We ran DLPNO-CCSD(T)/CBS//B3LYP-D4 plus ωB97M-V/SMD solvation on HF-induced splitting of Ga(OH)2(H2O)-AsH2 (GaAs model cluster) at its Ga–As bond under aqueous conditions (no further explicit waters, etchant at 1 mol/L, a path on which the metal first binds the new group) (remark: this method missed its lab check; the metal has fewer neighbors than in many solids, so may react far more easily than its film; the metal may hold too few waters; ωB97M-V's barriers on metals are below measured ones) and found that its activation free energy at 25 °C (largest rise from the reactants or any earlier minimum) is 94.9 kJ/mol and its log10 k (Eyring, per bond, k in s⁻¹, 25 °C, 1 M etchant) is -3.8.
We ran LC-ωPBE-D3(BJ)/SMD//B3LYP-D4 on the aqueous cleavage of the Si-Ge bond of Si(OH)-Ge at a corner of a ten-atom cage cut from silicon and capped with H, as on a (111) face, with Si elsewhere (a cluster model of SiGe) by F⁻ (3 further explicit waters, etchant at 1 mol/L, associative path) (remark: this method missed its lab check; ωB97M-V's barriers for Ge and SiGe are far above those from measured etch rates) and found that its activation free energy at 25 °C (largest rise from the reactants or any earlier minimum) is 80.0 kJ/mol and its log10 k (Eyring, per bond, k in s⁻¹, 25 °C, 1 M etchant) is -1.2.
We ran PBE0-D3(BJ)/SMD//B3LYP-D4 on the aqueous oxidation of the Si-Ge bond of SiH2-Ge on an edge of a ten-atom cage cut from silicon and capped with H, as on a (100) face, with Si elsewhere (a cluster model of SiGe) by HO2⁻ (3 further explicit waters, etchant at 1 mol/L, multistep oxidation) (remark: this method missed its lab check; ωB97M-V's barriers for Ge and SiGe are far above those from measured etch rates) and found that its activation free energy at 25 °C (largest rise from the reactants or any earlier minimum) is 47.0 kJ/mol and its log10 k (Eyring, per bond, k in s⁻¹, 25 °C, 1 M etchant) is 4.6.
When hydrolytic cleavage of the silicon–oxygen bond of the SiO2 model compound Si(OSiH3)2Cl-OSiH3 facilitated by aqueous H3PO4 (3 further explicit waters, etchant at 1 mol/L, associative path) is calculated with ωB97M-V/C-PCM//B3LYP-D4 (remark: this method missed its lab check; a structure keeps a stray imaginary mode), the activation free energy at 25 °C (largest rise from the reactants or any earlier minimum) is 68.8 kJ/mol and the log10 k (Eyring, per bond, k in s⁻¹, 25 °C, 1 M etchant) is 0.7.
When the aqueous cleavage of the Si-H bond of SiH(SiH3)F-H (a cluster model of silicon) by HF (3 further explicit waters, etchant at 1 mol/L, associative path) is calculated with PBE0-D3(BJ)/SMD//B3LYP-D4 (remark: this method missed its lab check), the activation free energy at 25 °C (largest rise from the reactants or any earlier minimum) is 51.4 kJ/mol and the log10 k (Eyring, per bond, k in s⁻¹, 25 °C, 1 M etchant) is 3.8.
When cleavage of Si-O in Si(C6H5)(OH)2-OSiH3(aq) under acid hydrolysis by H3O⁺, cluster model of a low-k dielectric film or silane monolayer (3 further explicit waters, etchant at 1 mol/L, an alternative to the lowest path found, direct path with no adduct) is calculated with ωB97M-V/SMD//B3LYP-D4 (remark: this method missed its lab check; probably too high, as the hydronium must stay beside the bond), the activation free energy at 25 °C (largest rise from the reactants or any earlier minimum) is 90.3 kJ/mol.
When Si–Si bond rupture in aqueous medium with HF2⁻ as the etching species (silicon represented by the cluster SiH(SiH3)2–SiH3) (4 further explicit waters, etchant at 1 mol/L, an alternative to the lowest path found, associative path) is calculated with ωB97M-V/SMD//B3LYP-D4 (remark: this method missed its lab check; rough, as a constrained structure stands in for a saddle), the activation free energy at 25 °C (largest rise from the reactants or any earlier minimum) is 121.4 kJ/mol.
When the splitting of the Si-H bond of the SiGeSn model compound Si(SiH3)(SnH3)(OH)-H by the F⁻ anion in water (3 further explicit waters, etchant at 1 mol/L, associative path) is calculated with LC-ωPBE-D3(BJ)/SMD//B3LYP-D4 (remark: this method missed its lab check), the activation free energy at 25 °C (largest rise from the reactants or any earlier minimum) is 94.9 kJ/mol and the log10 k (Eyring, per bond, k in s⁻¹, 25 °C, 1 M etchant) is -3.8.
We ran ωB97M-V/C-PCM//B3LYP-D4 on the cleavage of the Si–H bond in the silicon cluster model SiH(SiH3)(OH)–H by HF in aqueous solution (3 further explicit waters, etchant at 1 mol/L, associative path) (remark: this method missed its lab check) and found that its activation free energy at 25 °C (largest rise from the reactants or any earlier minimum) is 68.9 kJ/mol and its log10 k (Eyring, per bond, k in s⁻¹, 25 °C, 1 M etchant) is 0.7.
We ran LC-ωPBE-D3(BJ)/SMD//B3LYP-D4 on Si–N bond cleavage in Si(NH2)2(OH)-NHSiH3 (silicon nitride cluster model) via acid hydrolysis with aqueous H3O⁺ (1 further explicit water, etchant at 1 mol/L, an alternative to the lowest path found, associative path) (remark: this method missed its lab check; with so few waters the barrier may be far off; ωB97M-V's Si-N barriers are far below those from measured etch rates) and found that its activation free energy at 25 °C (largest rise from the reactants or any earlier minimum) is 97.6 kJ/mol.
When the aqueous cleavage of the Si-O bond of Si(OH)3-OB(OH)3⁻ (a cluster model of borosilicate glass) by two HF (3 further explicit waters, etchant at 1 mol/L, its parts already together, an alternative to the lowest path found, associative path) is calculated with ωB97M-V/C-PCM//B3LYP-D4 (remark: this method missed its lab check), the activation free energy at 25 °C (largest rise from the reactants or any earlier minimum) is 59.7 kJ/mol.
We ran r2SCAN-D4/SMD//B3LYP-D4 on HF-induced splitting of Si(OH)F2-OSiH3 (SiO2 model cluster) at its Si–O bond under aqueous conditions (4 further explicit waters, etchant at 1 mol/L, an alternative to the lowest path found, associative path) (remark: this method missed its lab check) and found that its activation free energy at 25 °C (largest rise from the reactants or any earlier minimum) is 32.4 kJ/mol.
When HF2⁻-mediated Si–N bond breaking in the Si(OH)3-NHSiH3 cluster model of silicon nitride in water (no further explicit waters, etchant at 1 mol/L, associative path) is calculated with ωB97M-V/C-PCM//B3LYP-D4 (remark: this method missed its lab check; with so few waters the barrier may be far off; ωB97M-V's Si-N barriers are far below those from measured etch rates), the activation free energy at 25 °C (largest rise from the reactants or any earlier minimum) is 48.6 kJ/mol and the log10 k (Eyring, per bond, k in s⁻¹, 25 °C, 1 M etchant) is 4.3.
We ran ωB97M-V/SMD//B3LYP-D4 on the aqueous cleavage of the Si-O bond of Si(OH)3-OSi(CH3)3 (a cluster model of a silylated oxide or low-k film) by H3PO4 (3 further explicit waters, etchant at 1 mol/L, associative path) (remark: this method missed its lab check) and found that its activation free energy at 25 °C (largest rise from the reactants or any earlier minimum) is 78.4 kJ/mol, its log10 k (Eyring, per bond, k in s⁻¹, 25 °C, 1 M etchant) is -0.9 and its Eyring log(k_2/M⁻¹ s⁻¹) per bond at 25 °C and infinite dilution is -0.9.
When the aqueous cleavage of the Si-O bond of Si(NH2)(OH)2-OSiH3 (a cluster model of silicon oxynitride) by HF2⁻ with NH4⁺ (3 further explicit waters, etchant at 1 mol/L, its parts already together, an alternative to the lowest path found, associative path) is calculated with PBE0-D3(BJ)/SMD//B3LYP-D4 (remark: this method missed its lab check; the vibrations don't confirm a saddle), the activation free energy at 25 °C (largest rise from the reactants or any earlier minimum) is 71.8 kJ/mol.
We ran r2SCAN-D4/SMD//B3LYP-D4 on hydrolytic cleavage of the silicon–germanium bond of the SiGe model compound Si(OH)3-GeH3 facilitated by aqueous H3PO4 (3 further explicit waters, etchant at 1 mol/L, associative path) (remark: this method missed its lab check; ωB97M-V's barriers for Ge and SiGe are far above those from measured etch rates) and found that its activation free energy at 25 °C (largest rise from the reactants or any earlier minimum) is 80.5 kJ/mol and its log10 k (Eyring, per bond, k in s⁻¹, 25 °C, 1 M etchant) is -1.3.